DFT results

the gas-phase reaction InH2Br → InH + HBr by ωB97M-V//PBE0-D3(BJ) (remark: not checked against measurements) -> ΔH_298K for the reaction 145.5 kJ mol⁻¹, Gibbs free energy of reaction at 298 K and 1 bar 110 kJ mol⁻¹, Gibbs free energy of reaction at 500 K and 1 bar 86 kJ mol⁻¹, Gibbs free energy of reaction at 700 K and 1 bar 63 kJ mol⁻¹
ligand-exchange pathway from AlH(CH₃)₂ + SiH₂Cl₂ to Al(CH₃)₂Cl + SiH₃Cl in the gas phase by PW6B95-D3(BJ)//ωB97X-D3(BJ) (remark: not checked against measurements) -> 298 K reaction enthalpy -78.7 kJ mol⁻¹
the gas-phase ligand exchange NbCl5 + AlH3 → NbHCl4 + AlH2Cl by ωB97M-V//ωB97X-D3(BJ) (remark: not checked against measurements) -> 298 K reaction enthalpy -69.5 kJ mol⁻¹, reaction Gibbs energy Δ_rG at 100 °C and 1 bar -80.1 kJ mol⁻¹, reaction Gibbs energy Δ_rG at 200 °C and 1 bar -83.1 kJ mol⁻¹, reaction Gibbs energy Δ_rG at 300 °C and 1 bar -86.2 kJ mol⁻¹, reaction Gibbs energy Δ_rG at 400 °C and 1 bar -89.2 kJ mol⁻¹
gas-phase silyl group transfer between Ti(CH₃)Cl₃ and SiH₄ producing Ti(SiH₃)(CH₃)Cl₂ and HCl by CCSD(T)//ωB97X-D3(BJ) (remark: not checked against measurements) -> 298 K reaction enthalpy 186.7 kJ mol⁻¹
gas-phase reaction NH2CH2CH2NH2 → CH2CH2NH2 + NH2 by ωB97M-V//PBE0-D3(BJ) (remark: not checked against measurements) -> ΔH_298K of reaction 364.4 kJ mol⁻¹
gas-phase ligand-exchange reaction RuCl₄ + SiH₃N(CH₃)₂ → Ru(N(CH₃)₂)Cl₃ + SiH₃Cl by CCSD(T)//ωB97X-D3(BJ) (remark: not checked against measurements; a ground state's spin is unsure) -> 298 K reaction enthalpy -99.3 kJ mol⁻¹
the gas-phase reaction MoO2Br2 + Si(OSiH3)3 → MoO2Br + SiBr(OSiH3)3, second reactant: a molecular model of an E′ centre, which is a threefold Si with an unpaired electron; surface modeled: silica by PW6B95-D3(BJ)//ωB97X-D3(BJ) (remark: not checked against measurements; the pair has a much lower bound form, so the molecule may stay on the site instead) -> 298 K reaction enthalpy -73.6 kJ mol⁻¹
gas-phase reaction SiH3CH2CHCH2 → CH2CHCH2 + SiH3 by PBE0-D3(BJ) -> ΔH_298K of reaction 284.0 kJ mol⁻¹, ΔS_rxn (298 K, 1 bar) 151 J/(mol K)